{"formula": "PdCoSrO6", "sg": "P-31m", "xc": "DFT (PBEsol)", "remark": "doubtful: a missing or small moment may come from starting with too little spin, or none", "density of states within about 0.4 eV of the Fermi level [states/eV per atom]": 0.689, "spin polarisation near the Fermi level [%]": -18.89}